Co2 Hf3 Zn3 (10-10) (space group P-62m, No. 189), 17.4 Å thick layer by DFT (PBEsol) → computed VBM–CBM gap 0.00 eV